Calculated properties

MnBe3 (space group Pm-3m, #221), double counting: fixed, bands: pbesol, kelvin: 600 by PBEsol+DMFT at 600 K with a fixed double counting => magnetic-ion PDOS normalized to the total DOS at the poorer DMFT gap edge (0 when the gap is absent or determined by a wide band) 0.00 %, mean long-time local moment on manganese in dynamical mean-field theory 0.89 μ_B
titanium triselenide (space group P2_1/m, #11), spin-unpolarized by r2SCAN+rVV10 => theoretical density 5.44 g/cm³, E_coh 4.22 eV per atom
tetragonal spinel CoV2O4 by r2SCAN+U => calculated direct band gap 1.19 eV
Rh2OS2 (space group Pbcn, #60) by r2SCAN+rVV10 => formation enthalpy -0.7 eV per atom
SrScO (space group P-1, #2) by r2SCAN => formation enthalpy -2.1 eV per atom
BaMo2O6 (space group R3m, #160) by r2SCAN => volume per atom 15 A^3/atom
Sc4As2S3 (space group C2, #5) by r2SCAN+rVV10 => volume per atom 21 A^3/atom
Ru2VO4F2 (space group Pmn2_1, #31) by r2SCAN+U => volume per atom 11 A^3/atom
Li7CdMn6S7Br7 (space group P3) by r2SCANh => volume per atom 24 A^3/atom
GaSb3O6 (space group Cc, #9), spin-unpolarized by r2SCAN+U+rVV10 => calculated band gap 2.4 eV
Ga2SiO3 (space group P2_1, #4) by r2SCAN => formation energy with respect to competing phases 62 meV per atom
ScCuGe (space group F-43m) by r2SCAN => incompressibility 107 GPa